Calculated properties

Q: What does DFT (r2SCAN) give for CuPt-ordered In2AsP?
A: The band edge's slope at 300 K (conduction edge at a fixed lattice) is -0.09 meV/K, the band edge's zero point shift (conduction edge at a fixed lattice) is -12 meV and the band edge's shift at 300 K (conduction edge at a fixed lattice) is -33 meV.

Q: What does DFT (r2SCAN) give for wurtzite zinc telluride?
A: The band edge's slope at 300 K (valence edge at a fixed lattice) is 0.13 meV/K, the band edge's zero point shift (valence edge at a fixed lattice) is 19 meV and the band edge's shift at 300 K (valence edge at a fixed lattice) is 50 meV.

Q: What does DFT (r2SCAN) give for HgZn3Se4 in Pmn21, No. 31?
A: The band edge's slope at 300 K (conduction edge at a fixed lattice) is -0.08 meV/K, the band edge's zero point shift (conduction edge at a fixed lattice) is -20 meV and the band edge's shift at 300 K (conduction edge at a fixed lattice) is -37 meV.

Q: What does DFT (r2SCAN) give for Sr3Al2As4 in C2/c, No. 15?
A: The band edge's slope at 300 K (valence edge at a fixed lattice) is 0.10 meV/K, the band edge's zero point shift (valence edge at a fixed lattice) is 33 meV and the band edge's shift at 300 K (valence edge at a fixed lattice) is 52 meV.

Task: estimate the DFT (r2SCAN) result for CuAu-I GaAlAs2.
Answer: band edge's slope at 300 K (valence edge at a fixed lattice) 0.17 meV/K, band edge's zero point shift (valence edge at a fixed lattice) 29 meV and band edge's shift at 300 K (valence edge at a fixed lattice) 63 meV

Task: estimate the DFT (r2SCAN) result for 1T-HfSe2 in P-3m1.
Answer: band edge's slope at 300 K (conduction edge at a fixed lattice) -0.07 meV/K, band edge's zero point shift (conduction edge at a fixed lattice) -28 meV and band edge's shift at 300 K (conduction edge at a fixed lattice) -37 meV

Task: estimate the DFT (r2SCAN) result for alpha-PbO2-type titanium(IV) oxide.
Answer: band edge's slope at 300 K (conduction edge at a fixed lattice) -0.20 meV/K, band edge's zero point shift (conduction edge at a fixed lattice) -263 meV and band edge's shift at 300 K (conduction edge at a fixed lattice) -286 meV

Q: What does DFT (r2SCAN) give for Hf3ZrO8 in P1, No. 1?
A: The band edge's slope at 300 K (valence edge at a fixed lattice) is 0.38 meV/K, the band edge's zero point shift (valence edge at a fixed lattice) is 258 meV and the band edge's shift at 300 K (valence edge at a fixed lattice) is 317 meV.

Task: estimate the DFT (r2SCAN) result for Ba2(BO3)I in P-3m1, No. 164.
Answer: band edge's slope at 300 K (valence edge at a fixed lattice) 0.51 meV/K, band edge's zero point shift (valence edge at a fixed lattice) 251 meV and band edge's shift at 300 K (valence edge at a fixed lattice) 350 meV

Q: What does DFT (r2SCAN) give for K2NiF4-type dibarium stannate?
A: The band edge's slope at 300 K (conduction edge at a fixed lattice) is -0.36 meV/K, the band edge's zero point shift (conduction edge at a fixed lattice) is -165 meV and the band edge's shift at 300 K (conduction edge at a fixed lattice) is -226 meV.

Q: What does DFT (r2SCAN) give for sinoite (disilicon dinitride oxide)?
A: The band edge's slope at 300 K (valence edge at a fixed lattice) is 0.28 meV/K, the band edge's zero point shift (valence edge at a fixed lattice) is 310 meV and the band edge's shift at 300 K (valence edge at a fixed lattice) is 357 meV.

Task: estimate the DFT (r2SCAN) result for Sn(SeO3)2 in P21/c.
Answer: band edge's slope at 300 K (valence edge at a fixed lattice) 0.56 meV/K, band edge's zero point shift (valence edge at a fixed lattice) 274 meV and band edge's shift at 300 K (valence edge at a fixed lattice) 390 meV

Q: What does DFT (r2SCAN) give for CsAuSe3 in C2/c, No. 15?
A: The band edge's slope at 300 K (conduction edge at a fixed lattice) is -0.34 meV/K, the band edge's zero point shift (conduction edge at a fixed lattice) is -37 meV and the band edge's shift at 300 K (conduction edge at a fixed lattice) is -118 meV.

Task: estimate the DFT (r2SCAN) result for AuP in Imma, No. 74.
Answer: band edge's slope at 300 K (conduction edge at a fixed lattice) -0.15 meV/K, band edge's zero point shift (conduction edge at a fixed lattice) -15 meV and band edge's shift at 300 K (conduction edge at a fixed lattice) -50 meV

Q: What does DFT (r2SCAN) give for YAgTe2 in P-421m, No. 113?
A: The band edge's slope at 300 K (conduction edge at a fixed lattice) is -0.15 meV/K, the band edge's zero point shift (conduction edge at a fixed lattice) is -18 meV and the band edge's shift at 300 K (conduction edge at a fixed lattice) is -54 meV.

Q: What does DFT (r2SCAN) give for ferroelectric tin hexathiohypodiphosphate?
A: The band edge's slope at 300 K (valence edge at a fixed lattice) is 0.41 meV/K, the band edge's zero point shift (valence edge at a fixed lattice) is 79 meV and the band edge's shift at 300 K (valence edge at a fixed lattice) is 171 meV.